Calculated properties

Calculations on Ba2Zn7Ga (P-4m2) with r2SCAN yield a mean atomic volume of 22.0 Å3/atom.
Calculations on Cu1 Fe5 Ni4 (P-1) with r2SCAN yield a maximum ρλ over the transport axes of 11.7 ×10⁻¹⁶ Ω m² and a spin polarization of the current of 86 %.
Calculations on Ti4NbPt5 (P4/mmm) with r2SCAN yield a ħω_p of 5.04 eV, an rms electron group velocity at E_F of 4.96 ×10⁵ m/s, a ρ_0λ product of 10.3 ×10⁻¹⁶ Ω m², a min. plasma freq. of 4.58 eV, a plasma frequency along the direction where it is highest of 5.26 eV and a ρλ along the most favorable axis of 9.34 ×10⁻¹⁶ Ω m².
With r2SCAN, we obtain for Hg2 Np1 O6 Pd1 (C2/m) a m_h* (∥ b) of 1.5 m_0, a hole effective mass at 3° from the c axis of 2.1 m_0 and a hole mass 3° off the bc-plane normal of 28 m_0.
With r2SCAN, we obtain for Co7 Mn9 (Pm-3m) a R at λ = 450 nm of 53 %, a R at λ = 550 nm of 50 %, a R at λ = 633 nm of 48 % and a R at λ = 650 nm of 48 %.
Calculations on CrN (P-6m2) with r2SCAN with spin–orbit coupling yield an anisotropy constant K of -2.10 MJ/m³ and a magnetocrystalline anisotropy energy of -0.22 meV per magnetic atom.
Calculations on Al1 Hf4 Zn1 (C2/m) with r2SCAN yield a rigidity modulus of 63.3 GPa, a modulus of elasticity in tension of 161 GPa, a Poisson's ratio (μ) of 0.27, a density of 11.2 g cm⁻³, a bulk modulus of 117 GPa and a universal elastic anisotropy (A_U) of 2.2.
With r2SCAN, we obtain for CsLiCd3O4 (Cm) an E_f of -1.36 eV per atom.
Calculations on perovskite potassium vanadium trifluoride (Pm-3m) with r2SCAN+U shifted to the HSE06 gap yield an energy at which direct absorption first reaches 10 per micrometre of 5.83 eV, a direct absorption coefficient at 589 nm of 0.00 per μm and a photovoltaic efficiency limit of a 0.5 μm film from direct optical transitions of 0.0 %.
Calculations on Co1 Ge1 Ni1 Ti1 (F-43m) with r2SCAN yield an E_f of -0.44 eV per atom.
Calculations on C14H4N4O2S2 (P21/c) with r2SCAN+rVV10 yield an energy spacing of the two uppermost valence bands of 0.00 eV.
With r2SCAN+rVV10, we obtain for Ag2 Ba1 Hf1 Se4 (I222) a hole effective mass along [001] of 0.28 m_0, a m_h* (∥ b) of 0.39 m_0 and a hole effective mass along the a axis of 0.44 m_0.
With r2SCAN, we obtain for TaNb2W3Mo6 (Immm) a wavelength of the dip in R(λ) of 550 nm and a reflectance at the local minimum of the reflection spectrum of 53 %.
With r2SCAN, we obtain for Pd5 Zn3 (Cmmm) a free-carrier plasma energy without interband screening of 5.51 eV, a minimum unscreened plasma energy over polarizations of 5.01 eV, a −ε_1/ε_2 at 633 nm of 0.41, an absorptance averaged over the solar spectrum in the opaque limit of 36 %, a visible transmittance T_vis at a film thickness of 10 nm of 26 % and a width of the hyperbolic frequency range of 0.00 eV.
With r2SCAN, we obtain for TiZn (Pmma) a net magnetic moment μ of 0.00 μB per atom.
With r2SCAN+U, we obtain for Y2VO5 (C2/c) an elastic stiffness constant C11 of 194 GPa, an elastic stiffness constant C12 of 73.5 GPa, an elastic stiffness constant C13 of 77.3 GPa, an elastic stiffness constant C22 of 162 GPa, an elastic stiffness constant C23 of 21.6 GPa and an elastic stiffness constant C33 of 186 GPa.
With r2SCAN+rVV10 shifted to the HSE06 gap, we obtain for At2 C1 Lu2 (P-3m1) a calculated excess of the optical onset over the energy gap of 1.14 eV, an energy at which direct absorption first reaches 10 per micrometre of 1.77 eV, a direct absorption coefficient at 589 nm of 21 per μm and a photovoltaic efficiency limit of a 0.5 μm film from direct optical transitions of 6.0 %.
Calculations on hexagonal perovskite Ba3YbRu2O9 with r2SCAN yield a real part of the dielectric function at 633 nm of 4.9 and an imaginary part of the dielectric constant at a wavelength of 633 nm of 1.9.
Calculations on Ba3 In1 Rh3 (Cmcm) with r2SCAN yield a bulk modulus B_0 of 48 GPa.
Calculations on Cl6 Cs1 K1 Np1 (P-31c) with r2SCAN+U yield an average QTAIM atomic volume of Cs of 40.9 Å^3, an average QTAIM atomic volume of K of 22.7 Å^3, an average QTAIM atomic volume of Np of 18.4 Å^3 and an average QTAIM atomic volume of Cl of 35.9 Å^3.
Calculations on calcium nitride bromide (R-3m) with r2SCAN yield an average QTAIM atomic volume of Ca of 13.3 Å^3, an average QTAIM atomic volume of N of 21.7 Å^3 and an average QTAIM atomic volume of Br of 33.0 Å^3.
With r2SCAN, we obtain for F6 K1 Re1 Tl1 (P-31c) an electron density-of-states effective mass of 1.5 m_0, a conduction band effective density of states N_c at 300 K of 4.5e+19 cm^-3, an energy separation to the next conduction band of the same spin of 0.17 eV, an opposite-spin CB edge relative to the overall CB minimum of 0.45 eV, a hole effective mass of 5.6 m_0 and a hole density-of-states effective mass of 4.1 m_0.
With r2SCAN+rVV10, we obtain for C8H16Cl2O2Pt (C2/c) an electron m* (∥ b) of 7.3 m_0 and an electron effective mass at 26° from c* of 22 m_0.
Calculations on F8 Fr4 Rb3 (C2/m) with r2SCAN yield a maximum ρλ over the transport axes of 473 ×10⁻¹⁶ Ω m² and a spin polarization of the current of -89 %.
Calculations on Mo6 Nb1 Ta2 W3 (Immm) with r2SCAN yield a R at λ = 450 nm of 55 %, a R at λ = 550 nm of 52 %, a R at λ = 633 nm of 57 % and a R at λ = 650 nm of 59 %.
Calculations on Al2 Mg1 O12 P3 (Cc) with r2SCAN yield a number of 3p electrons per aluminum atom in filled states of 0.7, a barycentre of the filled part of the Al 3p band referenced to the Fermi energy of -4.63 eV, a number of 3p electrons per phosphorus atom in filled states of 1.0, a barycentre of the filled part of the P 3p band referenced to the Fermi energy of -5.07 eV, a number of 2p electrons per oxygen atom in filled states of 5.1 and a barycentre of the filled part of the O 2p band referenced to the Fermi energy of -2.75 eV.
With r2SCAN, we obtain for CsIrO4 (I41/a) an electron effective mass m* of 21.00 m_0.
With r2SCAN, we obtain for gallium metaphosphate (Cc) a number of 4s electrons per gallium atom in filled states of 0.5, a band center ε_4s − E_VBM of occupied Ga states of -7.58 eV, a number of 4p electrons per gallium atom in filled states of 0.8, a band center ε_4p − E_VBM of occupied Ga states of -5.34 eV, a number of 3p electrons per phosphorus atom in filled states of 1.1 and a band center ε_3p − E_VBM of occupied P states of -5.87 eV.
Calculations on As4 La2 Pd3 Zn1 (P-4m2) with r2SCAN yield a volume-specific absorption cross-section σ_abs/V of a small sphere in H₂O (400–700 nm) of 15 μm²/μm³ and a volume-specific absorption cross-section σ_abs/V of a small sphere in H₂O (700–1350 nm) of 7.6 μm²/μm³.
Calculations on Er1 In1 Rh1 (P-62m) with r2SCAN yield an interband contribution to ε_2 at 3 eV of 13 and an interband contribution to ε_2 at 5 eV of 6.9.
With r2SCAN, we obtain for Ga2 Lu1 Ru1 (P21/m) a number of 4s electrons per gallium atom in filled states of 1.0, a barycentre of the filled part of the Ga 4s band referenced to the Fermi energy of -6.92 eV, a number of 4p electrons per gallium atom in filled states of 2.2 and a barycentre of the filled part of the Ga 4p band referenced to the Fermi energy of -3.16 eV.
Calculations on Ag1 Mg2 Rh1 (P4/mmm) with r2SCAN yield an E_f of -0.36 eV per atom.